r2SCAN meta-GGA predicts that LuTaAs2 (#194) has a crystal density of 10.60 g/cm^3, a nearest-neighbor distance averaged over all atoms of 2.678 Å, a length of lattice vector a of 3.727 Å, a c of 13.17 Å and an average of the 6 shortest interatomic distances from the As site of 2.711 Å.

HSE06 hybrid DFT gives Ag4Zn2SnGeS8 (#1) a crystal density of 4.637 g/cm^3, a nearest-neighbor distance averaged over all atoms of 2.366 Å, a length of lattice vector a of 6.562 Å, a unit-cell parameter b of 6.787 Å, a c of 8.121 Å and an average nearest-neighbor distance around Sn (CN = 4) of 2.402 Å.

r2SCAN meta-GGA predicts that LuCuNO (#123) has a crystal density of 9.592 g/cm^3, a nearest-neighbor distance averaged over all atoms of 2.141 Å, a length of lattice vector a of 3.295 Å, a c of 4.282 Å and an average of the 6 shortest interatomic distances from the Cu site of 2.267 Å.

r2SCAN meta-GGA gives MoWIrNi (#69) a crystal density of 15.75 g/cm^3, a nearest-neighbor distance averaged over all atoms of 2.630 Å, a length of lattice vector a of 5.426 Å, a unit-cell parameter b of 7.751 Å, a c of 10.64 Å and an average nearest-neighbor distance around Mo (CN = 12) of 2.704 Å.

r2SCAN meta-GGA predicts that MoCo2 (#227) has a crystal density of 9.594 g/cm^3, a nearest-neighbor distance averaged over all atoms of 2.492 Å, a length of lattice vector a of 6.665 Å and an average of the 16 shortest interatomic distances from the Mo site of 2.794 Å.

r2SCAN meta-GGA gives In2Ga2P3As (P3m1) a crystal density of 4.721 g/cm^3, a nearest-neighbor distance averaged over all atoms of 2.426 Å, a length of lattice vector a of 4.042 Å, a c of 13.35 Å and an average of the 4 shortest interatomic distances from the P site of 2.476 Å.

r2SCAN meta-GGA gives ordered MgS0.2Te0.8 (#119) a crystal density of 3.534 g/cm^3, a nearest-neighbor distance averaged over all atoms of 2.705 Å, a length of lattice vector a of 4.480 Å, a c of 31.09 Å and an average of the 4 shortest interatomic distances from the Mg site of 2.731 Å.

r2SCAN meta-GGA predicts that MoAl4 (R-3m) has a crystal density of 4.277 g/cm^3, a nearest-neighbor distance averaged over all atoms of 2.778 Å, a length of lattice vector a of 2.812 Å, a c of 34.68 Å and an average of the 12 shortest interatomic distances from the Mo site of 2.783 Å. Experimentally, MoAl4 (Cm) has a density of 4.287 g/cm³ (X-ray).

HSE06 hybrid DFT predicts that Hg3MgZn3Se7 (#1) has a crystal density of 6.242 g/cm^3, a nearest-neighbor distance averaged over all atoms of 2.520 Å, a length of lattice vector a of 7.239 Å, a unit-cell parameter b of 7.266 Å, a c of 7.298 Å and an average nearest-neighbor distance around Zn (CN = 4) of 2.482 Å.

DFT (PBEsol) predicts that PbZn2CdSe2Te2 (#8) has a crystal density of 6.618 g/cm^3, a nearest-neighbor distance averaged over all atoms of 2.569 Å, a length of lattice vector a of 15.22 Å, a unit-cell parameter b of 4.253 Å, a c of 6.770 Å and a conventional unit-cell parameter β of 98.50 deg.

r2SCAN meta-GGA gives NbSi4C5 (#156) a crystal density of 3.963 g/cm^3, a nearest-neighbor distance averaged over all atoms of 1.912 Å, a length of lattice vector a of 3.125 Å, a c of 13.14 Å and an average of the 4 shortest interatomic distances from the Nb site of 2.073 Å.

r2SCAN meta-GGA gives GaGe (#36) a crystal density of 5.551 g/cm^3, a nearest-neighbor distance averaged over all atoms of 2.457 Å, a length of lattice vector a of 3.029 Å, a unit-cell parameter b of 7.840 Å, a c of 7.173 Å and an average of the 4 shortest interatomic distances from the Ga site of 2.512 Å.

r2SCAN meta-GGA gives TiCo5S6 (#162) a crystal density of 5.739 g/cm^3, a nearest-neighbor distance averaged over all atoms of 2.319 Å, a length of lattice vector a of 5.752 Å, a c of 5.402 Å, an average nearest-neighbor distance around Ti (CN = 6) of 2.417 Å and an average nearest-neighbor distance around Co (CN = 6) of 2.332 Å.

r2SCAN meta-GGA predicts that ordered Mg0.8Zn0.2S (#119) has a crystal density of 2.443 g/cm^3, a nearest-neighbor distance averaged over all atoms of 2.417 Å, a length of lattice vector a of 3.953 Å, a c of 28.09 Å and an average of the 4 shortest interatomic distances from the S site of 2.425 Å.

r2SCAN meta-GGA predicts that HfZr3Pt2N2 (#156) has a crystal density of 11.49 g/cm^3, a nearest-neighbor distance averaged over all atoms of 2.413 Å, a length of lattice vector a of 3.275 Å, a c of 13.54 Å and an average of the 12 shortest interatomic distances from the Pt site of 3.046 Å.

r2SCAN meta-GGA predicts that LaRhPb3 (#107) has a crystal density of 10.36 g/cm^3, a nearest-neighbor distance averaged over all atoms of 2.815 Å, a length of lattice vector a of 4.962 Å, a c of 11.24 Å and a mean distance between the Pb site and its first-shell neighbors of 3.002 Å.

rVV10 predicts that VS2 (vanadium disulfide) (#186) (remark: not the ground state; doubtful) has a crystal density of 3.592 g/cm^3, a nearest-neighbor distance averaged over all atoms of 2.370 Å, a length of lattice vector a of 3.220 Å, a c of 11.85 Å and an average of the 6 shortest interatomic distances from the V site of 2.370 Å.

r2SCAN meta-GGA gives IrCu2 (#164) a crystal density of 13.96 g/cm^3, a nearest-neighbor distance averaged over all atoms of 2.549 Å, a length of lattice vector a of 2.639 Å, a c of 6.294 Å and an average of the 12 shortest interatomic distances from the Ir site of 2.638 Å.

r2SCAN meta-GGA gives Cu3Ni4Ge2 (#164) a crystal density of 9.222 g/cm^3, a nearest-neighbor distance averaged over all atoms of 2.420 Å, a length of lattice vector a of 3.983 Å, a c of 7.479 Å and an average of the 14 shortest interatomic distances from the Ni site of 2.618 Å.

r²SCAN+rVV10 predicts that SnW4S3Se7 (#156) has a crystal density of 7.956 g/cm^3, a nearest-neighbor distance averaged over all atoms of 2.520 Å, a length of lattice vector a of 3.431 Å, a c of 30.77 Å and an average of the 6 shortest interatomic distances from the W site of 2.514 Å.

r2SCAN meta-GGA gives HgCu2SiS2Se2 (#42) a crystal density of 5.751 g/cm^3, a nearest-neighbor distance averaged over all atoms of 2.282 Å, a length of lattice vector a of 7.926 Å, a unit-cell parameter b of 7.966 Å, a c of 10.57 Å and an average of the 4 shortest interatomic distances from the Hg site of 2.642 Å.

r2SCAN meta-GGA gives CaTiF6 (calcium hexafluorotitanate) (#225) a crystal density of 2.396 g/cm^3, a nearest-neighbor distance averaged over all atoms of 1.918 Å, a length of lattice vector a of 8.241 Å and an average of the 6 shortest interatomic distances from the Ca site of 2.251 Å.

DFT (PBEsol) predicts that CdPb5Se3Te3 (#156) has a crystal density of 6.690 g/cm^3, a nearest-neighbor distance averaged over all atoms of 2.985 Å, a length of lattice vector a of 5.232 Å, a c of 18.51 Å and an average of the 4 shortest interatomic distances from the Pb site of 3.039 Å.

r2SCAN meta-GGA gives Au2ZrAl (#123) a crystal density of 12.03 g/cm^3, a nearest-neighbor distance averaged over all atoms of 2.791 Å, a length of lattice vector a of 3.124 Å, a c of 7.240 Å and an average of the 14 shortest interatomic distances from the Zr site of 3.125 Å.

r2SCAN meta-GGA predicts that Cu5Sn2 (P4/mmm) has a crystal density of 8.484 g/cm^3, a nearest-neighbor distance averaged over all atoms of 2.674 Å, a length of lattice vector a of 3.786 Å, a c of 7.580 Å and a mean distance between the Cu site and its first-shell neighbors of 2.680 Å.

r2SCAN meta-GGA gives LaYRhCu (#38) a crystal density of 7.226 g/cm^3, a nearest-neighbor distance averaged over all atoms of 2.779 Å, a length of lattice vector a of 4.594 Å, a unit-cell parameter b of 3.847 Å, a c of 10.25 Å and an average of the 9 shortest interatomic distances from the Cu site of 2.971 Å.

r2SCAN meta-GGA predicts that NaBe4As3 (P4/mmm) has a crystal density of 3.599 g/cm^3, a nearest-neighbor distance averaged over all atoms of 2.395 Å, a length of lattice vector a of 3.726 Å, a c of 9.434 Å and an average of the 20 shortest interatomic distances from the Na site of 3.557 Å.

r2SCAN meta-GGA gives In2AlGaAs2Sb2 (#6) a crystal density of 5.213 g/cm^3, a nearest-neighbor distance averaged over all atoms of 2.579 Å, a length of lattice vector a of 6.126 Å, a unit-cell parameter b of 4.318 Å, a c of 8.665 Å and a conventional unit-cell parameter β of 90.01 deg.

r2SCAN meta-GGA predicts that TiVGe (#139) has a crystal density of 6.338 g/cm^3, a nearest-neighbor distance averaged over all atoms of 2.581 Å, a length of lattice vector a of 3.592 Å, a c of 13.93 Å and a shortest interatomic distance involving V of 2.540 Å.

r2SCAN meta-GGA gives ordered Zr0.75Hf0.25N (#25) a crystal density of 8.831 g/cm^3, a nearest-neighbor distance averaged over all atoms of 2.278 Å, a length of lattice vector a of 3.175 Å, a unit-cell parameter b of 5.471 Å, a c of 5.501 Å and an average of the 6 shortest interatomic distances from the Hf site of 2.271 Å.

HSE06 hybrid DFT predicts that Cd3MgS3Te (R3m) has a crystal density of 4.490 g/cm^3, a nearest-neighbor distance averaged over all atoms of 2.545 Å, a length of lattice vector a of 8.475 Å, a c of 10.44 Å and an average of the 4 shortest interatomic distances from the Mg site of 2.544 Å.

r2SCAN meta-GGA predicts that Hf2TiSiO8 (I-4m2) has a crystal density of 6.824 g/cm^3, a nearest-neighbor distance averaged over all atoms of 1.778 Å, a length of lattice vector a of 6.651 Å, a c of 6.172 Å, an average nearest-neighbor distance around Si (CN = 4) of 1.635 Å and an average nearest-neighbor distance around Ti (CN = 4) of 1.790 Å.